Mo2S3Te (P2/m), atomically thin sheet, 2-layer stack by HSE06+D3 -> average nearest-neighbor distance 2.431 Å, z_max − z_min of the atomic positions 10.01 Å, mean interlayer d-spacing 6.307 Å
Cs2Rb2HgBi2(11-20) surface (R-3m), film thickness 12.7 Å by HSE06 hybrid DFT -> average nearest-neighbor distance 3.342 Å, height difference between the highest and lowest nuclei in the film 10.06 Å, separation of the closest pair of atoms 2.756 Å
TaRhSi(100) surface (Pnma), film thickness 9.5 Å by r2SCAN meta-GGA -> average nearest-neighbor distance 2.467 Å, height difference between the highest and lowest nuclei in the film 9.171 Å, separation of the closest pair of atoms 2.350 Å
K2Ag2GeS4(001) surface (Fddd), film thickness 15.5 Å by HSE06 hybrid DFT -> average nearest-neighbor distance 2.499 Å, height difference between the highest and lowest nuclei in the film 13.34 Å, separation of the closest pair of atoms 2.221 Å